At the r2SCAN level, W$_8$Ti (#148) shows a calculated band-gap energy of 0.00 eV.

According to HSE06, cubic perovskite TaThN$_3$ has a calculated band-gap energy of 0.88 eV.

According to HSE06, MgBiO$_3$ (#146) has a calculated band-gap energy of 2.16 eV.

According to r2SCAN, LaTl$_3$O$_6$ (#206) has a calculated band-gap energy of 0.59 eV.

At the HSE06 level, Hf$_4$Ba$_5$S$_{13}$ (#139) shows a calculated band-gap energy of 1.40 eV.

At the HSE06 level, ScLiBr$_4$ (#13) shows a calculated band-gap energy of 4.23 eV.

At the DD-r2SCANH with spin-orbit coupling level, BT4 (#59) shows a calculated band-gap energy of 4.95 eV. When it is measured, the band gap is 3.7 eV.

According to r2SCANh, Ti$_7$ThPb$_{16}$O$_{32}$ (#8) has a calculated band-gap energy of 3.43 eV.

At the HSE06 level, SrCsAsTe$_3$ (#14) shows a calculated band-gap energy of 1.59 eV.

At the HSE06 level, PdBF$_5$ (#85) shows a calculated band-gap energy of 3.33 eV.

According to GW (G₀W₀@r2SCAN), HfSiO4 (I41/amd) (start: r²SCAN) has a calculated band-gap energy of 8.25 eV. In the lab, HfSiO4 (amorphous) shows a band gap of 6.0 eV.

According to HSE06, Al$_{53}$BiN$_{54}$ (#146) has a calculated band-gap energy of 3.18 eV.

According to r2SCAN, NiMn2Se4 (Fd-3m) has a calculated band-gap energy of 0.00 eV.

According to HSE06, Gd2Hf2O7 (Fd-3m) has a calculated band-gap energy of 5.01 eV.

At the DD-RSH-CAM with spin-orbit coupling level, Ga$_7$SbSe$_{20}$ (#8) shows a calculated band-gap energy of 1.61 eV.

According to DD-RSH-CAM with spin-orbit coupling, InSeS (#14) has a calculated band-gap energy of 2.20 eV.